Calculated properties

crystal & case & theory & remark & (+1/0) charge transition level above the VBM of In0.5Ga0.5As [eV] \\
\hline
V_As near the Al2O3/In0.5Ga0.5As(110) interface & 5.0 Å into the In0.5Ga0.5As from interface 1, the upper (110) face of In0.5Ga0.5As against Al2O3, at a site bonded to 2 Ga + 2 In & HISS & one site in one model; one charge is only metastable; includes a wider rearrangement of the stack; the same calculation in HSE06 missed its lab check & 0.97 \\